DFT results

| crystal | symmetry | functional | result |
|---|---|---|---|
| zinc-blende aluminum monophosphide | - | r²SCAN | modulus of elasticity in shear 52 GPa; Young's modulus 130 GPa |
| Ti5O8 | P1, no. 1 | r²SCAN+U | volume 11.2 Å^3/atom |
| Ga2RuO6 | Pmc21 | r²SCAN | formation energy per atom -1.49 eV/atom |
| IrCoTi4 | Cmmm, no. 65 | r²SCAN | volume 15.0 Å^3/atom |
| NbHfLaO5 | Pbca, no. 61 | r²SCAN+rVV10 | mass density 7.93 g/cm3; energy above the lowest-energy combination of other phases 61 meV/atom; E_coh per atom 7.47 eV/atom |
| Ga2FeTe4 | I-4, no. 82 | r²SCAN+rVV10 | magnetic moment per atom 0.00 Bohr magnetons per atom |
| Co2Y2Se5 | Imm2, no. 44 | r²SCAN+rVV10 | formation energy per atom -1.29 eV/atom |
| Al2CuAgS4 | Pc, no. 7 | HSE | computed minimum direct band gap 3.19 eV |
| TiH (titanium monohydride) | F-43m, no. 216 | r²SCAN+rVV10 | formation energy per atom -0.36 eV/atom |
| TeS2 (tellurium disulfide) | P-3m1, no. 164 | r²SCAN+rVV10 | volume 24.5 Å^3/atom |
| BiNbReO6 | P21 | HSE | formation energy per atom -1.82 eV/atom |
| LiNi2Fe3O10B2 | Pbam, no. 55 | r²SCAN+U | largest site-resolved magnetic moment 3.94 Bohr magnetons; volume magnetization μ_0M 0.00 T; lowest energy among non-FM spin configurations, referenced to FM -38 meV per magnetic atom |
| CuBSeS | Cc, no. 9 | HSE | computed energy gap 2.37 eV |
| ZnHfSi2 | P4/nmm, no. 129 | r²SCAN | magnetic moment per atom 0.00 Bohr magnetons per atom |
| CuAuSeO4 | P1 | r²SCAN+rVV10 | formation energy per atom -0.59 eV/atom |
| Cu5Ti6Ta6O30H | P1, no. 1 | r²SCAN | bulk modulus B_0 63 GPa |